DFT results

At the rVV10 level, C10H18Br2N4S2Sn (space group P-1) (+2.4% uniaxial strain along [010]) (remark: doubtful: the cells may differ in a second way, such as a distortion that only some of them made, so their differences needn't come from the stated change) shows an energy relative to the unstrained structure of -0.011 meV per atom.
According to PET-OMat-S (machine-learned potential), orthorhombic Cu₂CdSnSe₄ (copper cadmium tin selenide) (space group Pmm2, no. 25) (shear strain of +4.5% between the [001] and [010] directions) has an energy relative to the unstrained structure of 4.359 meV per atom and a shear stress σ_s of 1.210 GPa.
According to EAM (force field), monoclinic NiAgCu₂ (space group P2/m, no. 10) (-1% biaxial strain parallel to (100)) has an energy relative to the unstrained structure of 1.468 meV per atom and a mean in-plane stress (negative in compression) of -1.817 GPa.
According to MACE-MPA-0 (machine-learned potential), orthorhombic In₂TeSe (space group Fmmm, no. 69) (-1.5% biaxial strain parallel to (010)) has an energy relative to the unstrained structure of 2.581 meV per atom and a mean in-plane stress (negative in compression) of -0.881 GPa.